A sheet of ordered SnS1.5Se0.5 (space group C2/m, monoclinic) (2 layers) was studied in DFT (LDA), where its IP equals 6.28 eV.

GaAlNAs (space group P222_1, orthorhombic) was studied in DFT (r2SCAN), where its V/N equals 16.1 Å³/atom.

Within DFT (r2SCAN), the (10-10) KSnAs surface (space group P6_3mc, hexagonal) (3.6 Å film) is found to have an IP of 4.36 eV.

the (11-20) Ag2GaAlO4 surface (space group P-3m1, trigonal) (7.4 Å film) was studied in DFT-PBE, where its mean nearest-neighbor separation equals 1.938 Å, its z_max − z_min of the slab's atomic positions equals 6.257 Å and its min. internuclear distance equals 1.782 Å.

Within HSE06@PBE, the (11-20) surface of YAgSe2 (space group P3m1) (8.3 Å film) is found to have a CBM depth below vacuum of 3.02 eV.

Within HSE06@PBE, a sheet of Zn3SiGe2Cl18 is found to have a CBM depth below vacuum of 4.91 eV.

Substitutional P in C (space group Fmmm, orthorhombic) (1 in 48) was studied in rVV10 (remark: doubtful: the cells may differ in a second way, such as a distortion that only some of them made, so their differences needn't come from the stated change), where its lattice parameter c equals 6.918 Å and its relative change in volume per atom equals 3.863 %.

Within HSE03, the (11-20) ScAlCTe surface (space group R3m, rhombohedral) (15.2 Å film) is found to have a calculated band gap E_g of 0.94 eV.